First-principles data

formula	case	functional	remark	closest P-N separation at the solute atom [Å]	closest P-Co separation at the solute atom [Å]	QTAIM charge of the P solute [e]	V_Voronoi of the P solute [Å³]
P on the Co site at the coincidence interface between B20 CoSi(001) and N-terminated TiN(111)	most favorable segregation site, 1 solute per 1.15 nm², supercell with 6:15 surface cells, rotation angle 0°, in-plane strains in TiN of 1.5% and -2.4%	r²SCAN	an idealized interface, with no sites tried inside the TiN; r2SCAN probably overstates its magnetism; may not be fully relaxed; the host has moments that may be an artifact; the interface was relaxed in a higher electronic state	1.66	2.18	0.35	11.4